First-principles data

Within r²SCAN+rVV10, the reaction O-H* + AlCl3 → O-AlCl2* + HCl (first ligand exchange) on OH-terminated amorphous Ta$_2$O$_5$ (4.7 OH/nm²) (1.27 nm² cell) (remark: not checked against measurements; one patch of a glass that a learned potential made; other bonds change too) is found to have an adsorption energy before reaction (negative if bound) of -2.90 eV.